## Ag₂Al₃Co (P3m1)
MACE-MPA-0 (machine-learned potential) results
B_0: 95 GPa